DFT results

Task: estimate the PBEsol on r2SCAN+rVV10 geometries result for a free-standing (010) film of 5 cation layers cut from brookite (Pbca) TiO2 (indexed on a 9.2 × 5.4 × 5.1 Å cell, bare) (remark: not checked against measurements; these methods wrongly put other TiO2 phases below rutile).
Answer: energy difference ΔE relative to the bulk tetragonal rutile (P42/mnm) phase 235.7 meV per cation and excess energy of the underlying bulk polymorph over bulk rutile (P42/mnm) -41.9 meV per cation